First-principles data

Compound	Space group	Case	Theory	Remark	Result	measured
(101)-oriented anatase TiO₂ surface	I4₁/amd, No. 141	slab thickness = 7.0 Å	Buckingham (force field)	-	surface energy 1.39 J/m2	TiO2 (anatase, I41/amd): mean surface energy 0.7 J/m²
V₅Al	Cmmm, No. 65	-	BEEF-vdW	doubtful: it includes the strain energy of another functional's geometry	formation energy -0.10 eV/atom	-
(110)-oriented WAlO₄ surface	C2/m, No. 12	slab thickness = 9.7 Å	r2SCAN	-	ionization potential 5.56 eV	-
Ta₂WSi₂	P4/mbm, No. 127	-	MACE-MPA-0 (machine-learned potential)	-	formation energy -0.46 eV/atom	-
TiNiAg	I4mm, No. 107	-	r2SCAN	-	density of states within about 0.4 eV of the Fermi level 0.441 states/eV per atom	-
IrCo2NiGa4	R-3m	-	HISS	-	calculated band gap 0.00 eV	-
Ti3Ta3C4Si2	P-3m1	neutral Ta vacancy (6-fold site), 48-atom cell	PBEsol	-	density of states within about 0.4 eV of the Fermi level 0.303 states/eV per atom	-
(100)-oriented BaSr₂Pd₂ surface	Cmc2₁, No. 36	slab thickness = 4.5 Å	r2SCAN	-	calculated band gap 0.00 eV	-